Calculated properties

| Formula | Symmetry | System | Method | Remark | Result |
|---|---|---|---|---|---|
| In₂PAs | #12 | - | TM | doubtful: it includes the strain energy of another functional's geometry | formation enthalpy -0.03 eV atom⁻¹ |
| LaAu₂ZnAl₂ | #164 | - | GGA-PBEsol | - | incompressibility 97 GPa |
| TaNbMn₂ | #123 | - | r2SCAN+SOC | - | density of electronic states g(E) within roughly 0.2 eV on either side of the Fermi level 0.275 states/eV per atom |
| AlGaO₂Cl₂ | #25 | - | LDA (VWN) | - | calculated lowest direct bandgap 4.305 eV |
| In2NAs | P3m1 | +3% biaxial strain in the (10-10) plane | r²SCAN | - | volume per atom 22.2 Å³ per atom |
| Pb2Ca2IBr7 | Cm | - | rVV10 | without LO-TO splitting | maximum zone-center phonon frequency (no LO-TO splitting) 209 cm-1 |
| Ra2ZnWO6 | Fm-3m | - | HSE | - | calculated bandgap 4.55 eV |
| CuGaSeTe | #24 | - | SCAN | doubtful: it includes the strain energy of another functional's geometry | formation enthalpy -0.38 eV atom⁻¹ |
| CaInO2Br | C2/m | - | HSE | - | lowest Γ-point phonon frequency excluding acoustic modes (imaginary reported as negative) 57.68 cm-1 |
| Ti₄GaB₂S | #187 | - | MACE-MPA-0 (machine-learned potential) | - | incompressibility 134 GPa |
| CoCu₂Pd₂ | #156 | at a pressure of 16 GPa | GGA-PBEsol | - | lowest Γ-point phonon frequency excluding acoustic modes (imaginary reported as negative) 104.0 cm-1 |
| TiPtS2Se2 | P-3m1 | - | revTPSS | - | density of electronic states g(E) within roughly 0.2 eV on either side of the Fermi level 0.323 states/eV per atom |
| NbGeSe | #129 | - | rVV10 | doubtful: the cells may differ in a second way, such as a distortion that only some of them made, so their differences needn't come from the stated change | volume per atom 18.7 Å³ per atom |
| Pb2VO4 | I4/mmm | - | TM | - | volume per atom 13.6 Å³ per atom |
| Heusler HfPd2Sn | Fm-3m | - | GGA-PBEsol | - | lowest Γ-point phonon frequency excluding acoustic modes (imaginary reported as negative) 91.99 cm-1 |
| KInSe | #63 | - | r²SCAN | - | formation enthalpy -0.99 eV atom⁻¹ |
| SrMgZnAl | #216 | at a pressure of 1.5 GPa | LDA+U | - | volume per atom 21.1 Å³ per atom |
| AlZr₃ | #25 | in the MgZr₃ lattice | MS1 | - | density of electronic states g(E) within roughly 0.2 eV on either side of the Fermi level 1.022 states/eV per atom; mean Fermi velocity ⟨v_F⟩ 2.355 10⁵ m/s |
| InGa₅P₆ | #25 | - | GFN1-xTB (tight binding) | without LO-TO splitting | maximum zone-center phonon frequency (no LO-TO splitting) 354 cm-1 |
| Ti₂C | #60 | - | WC | doubtful: it includes the strain energy of another functional's geometry | formation enthalpy -0.67 eV atom⁻¹ |
| ZrSn₂Se₆ | #12 | - | rVV10 | - | lowest Γ-point phonon frequency excluding acoustic modes (imaginary reported as negative) 20.27 cm-1 |
| GeSi₅ | #44 | - | GFN1-xTB (tight binding) | - | volume per atom 22.4 Å³ per atom |
| Cu₂ZnZrSe₄ | #121 | - | r²SCAN | without LO-TO splitting | maximum zone-center phonon frequency (no LO-TO splitting) 262 cm-1 |
| Mg2AsP7 | P1 | - | PET-MAD-S 1.6 (machine-learned potential) | - | volume per atom 20.2 Å³ per atom |
| GaAl₂N₂P | #8 | - | PET-MAD-S 1.6 (machine-learned potential) | - | lowest Γ-point phonon frequency excluding acoustic modes (imaginary reported as negative) 174.4 cm-1 |
| ReFeB₂ | #38 | - | r2SCAN+rVV10 | - | volume per atom 9.1 Å³ per atom |
| HgZn5S4Te2 | R3 | - | GGA-PBEsol | without LO-TO splitting | maximum zone-center phonon frequency (no LO-TO splitting) 316 cm-1 |
| InGa₃PAs₃ | #160 | - | GGA-PBEsol | doubtful: the gap is so narrow that the bands may be crossed or inverted | calculated lowest direct bandgap 0.096 eV |
| Co₂AlSi | #225 | ε_biax = -0.8% in the (110) plane | HISS | without LO-TO splitting | maximum zone-center phonon frequency (no LO-TO splitting) 394 cm-1 |
| Pb₄SiGe₃ | #156 | ε_biax = -1.5% in the (10-10) plane | HSE | - | calculated bandgap 0.00 eV |
| NiAl4 | R-3m | on the lattice of AgAl4 | r²SCAN | - | lowest Γ-point phonon frequency excluding acoustic modes (imaginary reported as negative) 77.24 cm-1 |
| RbTaOI4 | C2 | - | rVV10 | - | hole effective mass (harmonic mean over directions) 0.803 m₀; VRH shear modulus G 12.40 GPa; aggregate Young's modulus Y (VRH) 30.65 GPa; Γ-point frequency of the computational cell's topmost phonon branch 449.1 cm-1; ν (Hill average) 0.236 |